Computed values

At the r2SCAN+rVV10 level, an m-ZrO2 (011) slab in vacuum (P21/c, 8 cation layers) (at -1.5% biaxial strain, bare) (remark: not checked against measurements) shows a specific surface energy (mean of both faces, relative to the equally strained crystal) of 1.82 J m-2, an energy relative to the unstrained bulk monoclinic (P21/c) phase of 537.0 meV per cation, an energy of the bulk counterpart under the same strain above the strain-free bulk P21/c phase of 15.1 meV per cation and a size of the vacuum-level shift from one face to the other of 0.00 eV. According to r2SCAN+rVV10, an m-Hf0.5Zr0.5O2 (010) slab in vacuum (P21/c, 6 cation layers) (Hf and Zr in alternate planes, with 4 H2O taken up on each face per 27 Å² cell) (remark: this method missed its lab check) has a specific surface energy (mean of both faces, relative to the crystal and free H2O at 0 K) of -1.08 J m-2 and an adsorption energy per H2O relative to the bare film (negative if favorable) of -1.148 eV. At the r2SCAN+rVV10 level, a free-standing (101) film of 8 cation layers cut from polar orthorhombic (Pca21) HfO2 (polar axis c, with 1 × (Cl⁻ added on the positive face and H⁺ added on the negative face) per 36 Å² cell) (remark: not checked against measurements) shows a specific surface energy (mean of both faces, relative to the crystal and free HCl at 0 K) of 1.47 J m-2, an excess energy over the bulk monoclinic (P21/c) polymorph and free HCl molecules at 0 K of 461.0 meV per cation, a ΔE_bulk of the parent phase relative to the m-phase (P21/c) of 44.8 meV per cation and a ΔE_rxn per pair of charges added to the faces (clean-slab reference, HCl consumed, exothermic if negative) of -4.107 eV.